{"compound": "(101)-oriented alpha-cristobalite SiO2 with 4.9 Q3 Si-OH surface sites per nm²", "system": "band of the O-H stretch of weakly hydrogen-bonded OH bonded to Si (the higher in wavenumber of 2 such; 2 modes per cell) at the reacting site before the step O-H* + Hf(MeCp)2Me(OMe) → O-Hf(MeCp)Me(OMe)* + MeCpH, 1.6 nm² supercell", "method": "PBEsol", "remark": "not checked against measurements; rough, from few k-points", "IR band intensity per simulation cell (sum over both field directions parallel to the surface) [km/mol]": 790}